DFT results

At the vdW-DF-C09 level, TiMnO4 (I-4m2) shows a net spin moment of 0.50 μ_B/atom.